DFT results

β-phase Ga2O3(010) surface after hydroxylation, with areal densities of 5.8 nm⁻² for terminal OH and 5.8 nm⁻² for bridging OH, reaction O-GaCl2* + H2O → O-GaCl(OH)* + HCl (co-reactant's ligand exchange; following O-H* + GaCl3 → O-GaCl2* + HCl; the grafted Ga is bonded to one O and two OH of the surface), A = 1.37 nm² per surface cell / ωB97M-V//r2SCAN+rVV10 (remark: not checked against measurements) / precursor-state adsorption energy before reaction (negative = bound) -0.93 eV / overall reaction energy, from separated reactants to separated products 0.20 eV / E_rxn with the gaseous product still adsorbed, relative to the separated reactants -0.15 eV / desorption energy of the gaseous product 0.35 eV
polar orthorhombic ZrO2 (space group Pca2_1) with 6.25% of the cations replaced by Al and 6.25% by Ta, (001) film, -2% biaxial strain, Zr28Al2Ta2O64 SQS cell, homogeneous polarization switching via the tetragonal phase / r2SCAN+rVV10 / cell volume per cation at the saddle point 32.58 Å^3 / calculated energy band gap (at the transition state) 4.24 eV